r2SCAN gives a (11-20) slab of calcium molybdenum oxide Ca3MoO6 (space group R-3) (remark: may be polar) a surface energy of 1.81 J/m2. r2SCAN gives the (110) surface of HfPt2 (space group I4/mmm) a surface energy of 1.52 J/m2. r2SCAN gives a (100) slab of Ca-Pd-Cu compound CaPdCu4 (space group F-43m) a surface energy of 1.40 J/m2. r2SCAN predicts that the (213) surface of LiMgAl2 (space group I4/mmm) has a surface energy of 0.81 J/m2. r2SCAN gives the (100) surface of CuGaPb2 (space group I4/mcm) (remark: perhaps lowered by a distortion) a surface energy of 0.26 J/m2. r2SCAN+U predicts that the (310) surface of MoO3 (space group I-43m) has a surface energy of 0.53 J/m2. r2SCAN gives the (112) surface of TiBe8Ge7P16 (space group P-4) a surface energy of 1.15 J/m2. r2SCAN predicts that Al8P6Te3(10-11) surface (space group P3m1) has a surface energy of 0.74 J/m2. r2SCAN gives Ti3Pt2CuInSn2(121) surface (space group Imm2) (remark: may be polar) a surface energy of 1.82 J/m2. r2SCAN+rVV10 predicts that a (11-20) slab of K-Au compound K2Au (space group P63/mmc) has a surface energy of 0.12 J/m2. r2SCAN+U+rVV10 predicts that a (110) slab of copper technetium oxide CuTcO4 (space group Pbcn) has a surface energy of 0.51 J/m2. r2SCAN predicts that Gd2V2O2Se3(20-1) surface (space group C2/m) has a surface energy of 0.82 J/m2. r2SCAN+rVV10 predicts that PbInTeI(101) surface (space group C2/m) has a surface energy of 0.29 J/m2. r2SCAN predicts that the (100) surface of SrLa2TaS6Cl (space group P21) has a surface energy of 0.38 J/m2. r2SCAN gives a (10-12) slab of lanthanum nickel tin hydride LaNiSnH2 (space group P63/mmc) (no spin) a surface energy of 1.05 J/m2. r2SCAN gives a (101) slab of Cd2InO2(BO3) (space group Pbam) (remark: may be polar) a surface energy of 1.13 J/m2. r2SCAN+rVV10 gives the (20-25) surface of AlSi3AsSe6 (space group R3m) (remark: may be polar) a surface energy of 0.41 J/m2. r2SCAN gives the (11-22) surface of Mo2N3 (space group P63/mcm) a surface energy of 1.72 J/m2. r2SCAN predicts that a (210) slab of Ti-Tc-Fe compound Ti2TcFe (space group P4/mmm) has a surface energy of 2.65 J/m2. r2SCAN gives the (213) surface of wulfenite (PbMoO4) (space group I41/a) a surface energy of 0.33 J/m2. r2SCAN+rVV10 gives a (12-32) slab of thallium titanium oxide Tl8TiO6 (space group R-3) a surface energy of 0.38 J/m2. r2SCAN predicts that BaLaGaHfO6(11-20) surface (space group R3) has a surface energy of 1.24 J/m2. r2SCAN gives Ga15Al16Ge2As31(01-12) surface (space group R3m) a surface energy of 0.95 J/m2. r2SCAN predicts that a (0001) slab of praseodymium aluminum carbide PrAl3C3 (space group P-6m2) (remark: may be polar) has a surface energy of 1.83 J/m2.